DFT results

interstitial H near the interface of amorphous SiO2 on amorphous InGaZnO4 (model 2), depth of 0.4 Å in amorphous SiO2 from interface 2, 1 O neighbor(s) in charge state +1, 1 Zn neighbor(s) in charge state -1; HSE06 (remark: one site in one model; shallow levels aren't counted; its depth differs with its charge); stable charge across the gap of amorphous InGaZnO4 1 e
O vacancy near the amorphous Al2O3/amorphous InGaZnO4 interface, 0.6 Å deep in a-Al2O3, measured from interface 1; r2SCAN (remark: one site in one model; shallow levels aren't counted; a lower structure may be missing); stable charge across the gap of amorphous InGaZnO4 2 e